1. the gas-phase oxidative addition CuCp + SiH4 → CuH(SiH3)Cp: transition-state theory with Eckart tunneling on PW6B95-D3(BJ)//ωB97X-D3(BJ) (remark: the same calculation in ωB97M-V missed its lab check on rates; part of the path wasn't followed, so the barrier may be higher; needs a change of spin, so may be far slower; may be far slower at low pressure; a path in another spin may be far faster) triplet-channel log₁₀[k∞(100 °C)/(cm³ molecule⁻¹ s⁻¹)] -36.6, triplet-channel log₁₀[k∞(200 °C)/(cm³ molecule⁻¹ s⁻¹)] -31.2, triplet-channel log₁₀[k∞(300 °C)/(cm³ molecule⁻¹ s⁻¹)] -27.7, triplet-channel log₁₀[k∞(400 °C)/(cm³ molecule⁻¹ s⁻¹)] -25.1
2. gas-phase reaction between MoO2Cl2 and HF yielding the addition product MoO(OH)Cl2F: transition-state theory with Eckart tunneling on PW6B95-D3(BJ)//ωB97X-D3(BJ) (remark: not checked against measurements; may be far slower at low pressure) log10 of the bimolecular rate constant in cm³/(molecule·s) at 100 °C (high-pressure limit) -21.6, log10 of the bimolecular rate constant in cm³/(molecule·s) at 200 °C (high-pressure limit) -19.9, log10 of the bimolecular rate constant in cm³/(molecule·s) at 300 °C (high-pressure limit) -18.7, log10 of the bimolecular rate constant in cm³/(molecule·s) at 400 °C (high-pressure limit) -17.9